Computed values

Q: What does transition-state theory on HSE06-D3(BJ)//r2SCAN+rVV10 give for the reaction O-H* + Ru(EtCp)2 → O-Ru(EtCp)* + EtCpH (Ru(EtCp)2 = bis(ethylcyclopentadienyl)ruthenium) at a full inhibitor layer of butyl(dimethylamino)dimethylsilane (bound by SiMe2(nBu)(NMe2) + H* → SiC6H15* + C2H7N; 2.1 per nm²), less one molecule per cell, on a-SiO2 (4.1 OH/nm²) (1.45 nm² slab cell, gas phase at 10 Pa) (remark: not checked against measurements; one patch of a glass that a learned potential made; the separated products may be too high; the slab has a lower form; with estimated vibrations)?
A: The Arrhenius activation energy for desorption of the gaseous product at 250 °C is 1.12 eV and the 250 °C desorption rate constant of the gaseous product, as log10(k/s⁻¹) is 6.1.